First-principles data

formula & case & functional & remark & E$_{ads}$ of the molecule (negative = bound) [eV] \\
\hline
dried amorphous SiO2, with strained, exposed Si and 1.4 free OH per nm² & MoOCl4 adsorbed, 1.45 nm² cell & optB88-vdW//r²SCAN+rVV10 & not checked against measurements; one patch of a glass that a learned potential made; the slab has a lower form & -0.88 \\